r²SCAN+rVV10 gives O-deficient, Sc-doped monoclinic ZrO2 (P21/c), 6.25% of cation sites holding Sc and 1.56% of O sites empty for charge neutrality (lattice-matched to the polar phase's (001) plane under -1% biaxial strain, own minimum-energy orientation, cation disorder from a single Zr30Sc2O63 SQS) a mean Born dynamical charge of Sc of 3.91 e, a mean Born dynamical charge of Zr of 5.28 e and a mean Born dynamical charge of O of -2.64 e.